[r2SCAN] nitrogen-on-oxygen substitutional defect in InGaZnO4 (amorphous, 3 K/ps cooling), mean over sites (remark: a learned potential made the glass; not checked against measurements, and a related check on crystals missed): energy change on filling the oxygen vacancy from ½N2 (charge 0 before and -1 after, Fermi level at the conduction band edge, negative if favourable) = 0.16 eV, energy change on filling the oxygen vacancy from ½N2 (charge +2 before and -1 after, Fermi level at the conduction band edge, negative if favourable) = 0.26 eV
[HSE06] single N-for-O substitution in an amorphous oxide with cation composition In:Ga:Zn = 5:1:6, at an O site originally bonded to Ga at 1.84 Å, In at 2.06 Å, In at 2.16 Å (remark: a learned potential made the glass; not checked against measurements, and a related check on crystals missed; one site in one model): energy change on filling the oxygen vacancy from ½N2 (charge 0 before and -1 after, Fermi level at the conduction band edge, negative if favourable) = 1.34 eV, energy change on filling the oxygen vacancy from ½N2 (charge +2 before and -1 after, Fermi level at the conduction band edge, negative if favourable) = 0.62 eV